First-principles data

Q: What does r2SCAN+rVV10 give for ordered La3SiTe1.5S0.5 (C2/m)?
A: The plasma frequency is 3.06 eV, the rms Fermi velocity is 5.37 ×10⁵ m/s, the resistivity times mean free path is 29.4 ×10⁻¹⁶ Ω m², the lowest plasma frequency is 2.60 eV, the highest plasma frequency is 3.33 eV and the resistivity times mean free path along best axis is 25.0 ×10⁻¹⁶ Ω m².

Task: estimate the r2SCAN result for Sn3LaBa4O12 (Im-3m).
Answer: plasma frequency 1.07 eV, rms Fermi velocity 1.20 ×10⁵ m/s, resistivity times mean free path 53.1 ×10⁻¹⁶ Ω m² and spin polarisation of current -100 %

Q: What does r2SCAN give for La2YMg (I4/mmm)?
A: The plasma frequency is 1.88 eV, the rms Fermi velocity is 2.29 ×10⁵ m/s, the resistivity times mean free path is 34.2 ×10⁻¹⁶ Ω m², the lowest plasma frequency is 1.72 eV, the highest plasma frequency is 1.95 eV and the resistivity times mean free path along best axis is 31.7 ×10⁻¹⁶ Ω m².

Q: What does r2SCAN give for ordered Ta0.5Nb0.5WB2 (Pmm2)?
A: The plasma frequency is 6.06 eV, the rms Fermi velocity is 6.62 ×10⁵ m/s, the resistivity times mean free path is 9.81 ×10⁻¹⁶ Ω m², the lowest plasma frequency is 5.17 eV, the highest plasma frequency is 6.52 eV and the resistivity times mean free path along best axis is 8.47 ×10⁻¹⁶ Ω m².